Computed values

trigonal YAu2ZnAl2 [P-3m1, trigonal]
functional: r²SCAN
mean Bader basin volume (Y): 15.9 Å³
mean Bader basin volume (Au): 31.5 Å³
mean Bader basin volume (Zn): 14.4 Å³
mean Bader basin volume (Al): 9.2 Å³

rhombohedral NbMo2Se2S4 [R3m, rhombohedral]
functional: HSE06
calculated least direct gap: 0.28 eV

orthorhombic Ta3Rh2Pt3 [Immm, orthorhombic]
functional: r²SCAN
unscreened plasma energy of free electrons: 4.53 eV
least unscreened plasma energy over polarisations: 3.18 eV
lowest plasmon: 13.79 eV
sunlight absorbed by an opaque piece: 39 %
daylight through a 10 nm film: 15 %
width of hyperbolic range: 0.00 eV

orthorhombic La2RhPt7P [Amm2, orthorhombic]
functional: r²SCAN
unscreened plasma energy of free electrons: 3.77 eV
least unscreened plasma energy over polarisations: 2.78 eV
lowest plasmon: 12.62 eV
plasmonic quality −ε1/ε2 at 633 nm: 0.16
sunlight absorbed by an opaque piece: 39 %
daylight through a 10 nm film: 21 %